compound & symmetry & system & method & result \\
\hline
ScNbB$_4$ & P6/mmm & - & WC & bulk modulus 248 GPa \\
AlB2-type scandium diboride & P6/mmm & - & LDA & density of states N(E) averaged over approximately E$_F$ ± 0.2 eV 0.304 states/eV per atom; Fermi-surface average of v$_F$ 6.067 10⁵ m/s \\
Al$_5$InAsSb$_5$ & Cm & on the lattice of InGa5AsSb5 & r2SCAN & mean nearest-neighbour distance 2.610 Å; average distance from the Al site to its 4 nearest neighbors 2.632 Å \\
ordered Ge$_{0.125}$Si$_{0.875}$C & P3m1 & - & GLLB-SC & calculated E$_g$^dir 4.008 eV \\